At the DFT-PBEsol level, Si₃Ge₂Sn (#156) (uniaxial strain ∥ [11̄00]: +2.25%) shows a mean strain normal to the load axis of -0.490 %.